Computed values

We ran HSE06 (relaxed in HSE06) on an O vacancy in amorphous Sn-Zn oxide (Sn:Zn = 2:1) (mean over sites, Fermi level at the conduction band minimum, against ½O2) (remark: a learned potential made the glass; not checked against measurements; some of its traps are shallow in r2SCAN, and may ionise in a larger cell) and found that its formation energy at charge 0 is 3.27 eV. When a Ga vacancy near the interface of pseudomorphic In0.5Ga0.5As on InP(001) (5.2 Å into the In0.5Ga0.5As from interface 1, at a site bonded to 4 As, Fermi level at the VBM of In0.5Ga0.5As, against α-Ga) is calculated with DFT (r2SCAN) (remark: one site in one model; a broken-symmetry spin state; not checked against measurements), the formation energy of the defect with charge q = -1 is 3.63 eV. We ran RPBE//rev-vdW-DF2 on Hf(HF)(NH)F3 on Hf/N-terminated HfN(100) (remark: the same calculation in rev-vdW-DF2 missed its lab check) and found that its formation energy w.r.t. Hf(s) + HF(g) + NH3(g) + H2(g) is -7.94 eV. When CH2CH2OH adsorbed on Ru(0001) precovered with 5.9 CH3 per nm² (1.02 nm² cell) is calculated with r2SCAN+rVV10//rev-vdW-DF2 (remark: the same calculation in rev-vdW-DF2 missed its lab check on clean surfaces), the reaction energy to form it from the gases CH4, H2O and H2 is 1.60 eV and the change in adsorbate binding energy from the clean surface (positive = weakened, negative = strengthened) is 0.43 eV. When the N_O centre near the interface of Al2O3-capped Al0.25Ga0.75N(0001) (4.7 Å into the amorphous Al2O3 from interface 1, the Ga face, (0001), of Al0.25Ga0.75N against Al2O3, at a site bonded to 3 Al, Fermi level at the VBM of Al0.25Ga0.75N, against N2 molecules and O2 molecules) is calculated with HISS (remark: one site in one model; not checked against measurements), the formation energy of the defect with charge q = 0 is 5.31 eV and the formation energy of the defect with charge q = -1 is 7.24 eV. When an interstitial C atom close to the interface between Al2O3 and 4H-SiC(0001) (5.4 Å into the 4H-SiC from interface 2, the C face, (000-1), of 4H-SiC against Al2O3, bonded to 1 C + 2 Si at charge +2, bonded to 4 Si at charge -2, Fermi level at the VBM of 4H-SiC, against graphite) is calculated with hybrid DFT (HSE06) (remark: one site in one model; not checked against measurements), the formation energy of the defect with charge q = +1 is 4.73 eV and the formation energy of the defect with charge q = 0 is 6.31 eV. We ran r2SCAN+rVV10//rev-vdW-DF2 on CH2N adsorbed on Al-terminated Ni2Al3(10-11) (remark: the same calculation in rev-vdW-DF2 missed its lab check) and found that its reaction energy to form it from the gases CH4, NH3 and H2 is 0.24 eV. When interstitial hydrogen near the Al2O3/Ge(001) heterointerface (4.6 Å into the amorphous Al2O3 from interface 1, the upper (001) face of Ge against Al2O3, bonded to 1 O at charge +1, bonded to 2 Al at charge -1, Fermi level at the VBM of Ge, against H2 molecules) is calculated with DFT (r2SCAN) (remark: one site in one model; includes a wider rearrangement of the stack; not checked against measurements), the formation energy of the defect with charge q = +1 is -0.84 eV. When chlorine interstitial (Cl_i) in amorphous In-Zn oxide with In:Zn = 1:2 (site where the -1 charge state is a chloride anion, Cl coordinated to three Zn atoms at 2.33, 2.51 and 2.66 Å, EF at the conduction band edge, with respect to 1/2 Cl2) is calculated with DFT (r2SCAN) (remark: a learned potential made the glass; not checked against measurements; one site in one model; includes a lasting rearrangement of the glass), the formation energy at charge -1 is -0.99 eV. When hydrogen interstitial close to the amorphous Al2O3/amorphous Si3N4 interface (depth of 1.1 Å in amorphous Si3N4 from interface 2, 1 O neighbor(s) in charge state +1, 1 Al and 1 Si neighbor(s) in charge state -1, EF = E_VBM of a-Si3N4, referenced to molecular H2) is calculated with HISS (remark: one site in one model; its depth differs with its charge; not checked against measurements), the formation energy of the defect with charge q = +1 is -1.41 eV. We ran r2SCAN+rVV10//rev-vdW-DF2 on Al(Me-amd)Cl adsorbed on Al/Ru-terminated RuAl(110) (Me-amd: N,N'-dimethylacetamidinate) (remark: the same calculation in rev-vdW-DF2 missed its lab check; the slab's lower magnetic state isn't used) and found that its energy of formation from Al(s), CH4(g), NH3(g), HCl(g) and H2(g) is 0.46 eV. We ran HISS on oxygen interstitial close to the amorphous HfO2/amorphous Al2O3 interface (4.4 Å into amorphous HfO2 from interface 2, bonded to 1 Hf + 2 O at charge +2 and to 3 Hf at charge -2, EF at the VBM of amorphous HfO2, vs O2 molecules) (remark: one site in one model; not checked against measurements) and found that its formation energy of the defect with charge q = +2 is -0.62 eV, its formation energy of the defect with charge q = +1 is -0.30 eV and its formation energy of the defect with charge q = 0 is 0.85 eV. We ran rev-vdW-DF2 on Ni(CH2CHCH2)Cp adsorbed on Ni/Si-terminated NiSi(111) precovered with 1.9 (Cp) per nm² (supercell area of 1.54 nm²) (remark: this method missed its lab check on clean surfaces) and found that its formation energy with respect to gas-phase allyl(cyclopentadienyl)nickel is -1.98 eV. When interstitial oxygen near the interfaces of SiO2 with the two polar faces of Al0.25Ga0.75N (0.3 Å into the amorphous SiO2 from interface 2, the N face, (000-1), of Al0.25Ga0.75N against SiO2, bonded to 1 Ga + 1 O + 1 Si at charge +2, bonded to 1 Ga + 1 Si at charge -2, Fermi level at the VBM of Al0.25Ga0.75N, against O2 molecules) is calculated with HISS (remark: one site in one model; the defect moves or rebonds away from this site; not checked against measurements), the formation energy of the defect with charge q = +2 is 0.14 eV, the formation energy of the defect with charge q = +1 is 0.19 eV and the formation energy of the defect with charge q = 0 is 0.46 eV. We ran DFT (r2SCAN) on oxygen interstitial (O_i) in amorphous Ga-Zn oxide with Ga:Zn = 1:2 (where the defect of charge 0 is a peroxide species, first O coordinated to Ga at 1.86 Å and Zn at 2.09 Å, second to Zn at 1.91 and 2.12 Å, EF at the bottom of the conduction band, with respect to 1/2 O2) (remark: a learned potential made the glass; not checked against measurements, and a related check on crystals missed; a single hole may be bound too weakly; one site in one model; includes a lasting rearrangement of the glass; a lower form of another sort isn't counted) and found that its formation energy at charge -1 is 0.02 eV. We ran optB88-vdW//rev-vdW-DF2 on the SiH3SiH2 adsorbate on the silicon-terminated (110) face of Mo3Si already covered by 14.8 additional silicon atoms per square nanometer (supercell area of 1.35 nm²) (remark: the same calculation in rev-vdW-DF2 missed its lab check on clean surfaces; the layer has a lower arrangement that the search missed) and found that its formation energy with SiH4(g) and H2(g) as reference states is -0.70 eV.